The (P$_{Ge}$ + Vac$_{Ge}$) complex in diamond-cubic Ge (Fd$\bar{3}$m, No. 227) (at the measured lattice, charge -2, spin 1/2, about Cs symmetry, nucleus: Ge with 4 Ge at 2.45 to 2.49 Å, 4.33 Å from the atom with the most spin, mean of 2 alike) was studied in r2SCAN on HSE06 geometries (remark: probably depends on the cell's size; sensitive to the k-mesh; the isotropic part lacks core polarization), where its isotropic component of the germanium-73 hyperfine tensor equals -10.3 MHz and its anisotropic ⁷³Ge hyperfine coupling constant b (A∥ = a + 2b) equals -2.16 MHz.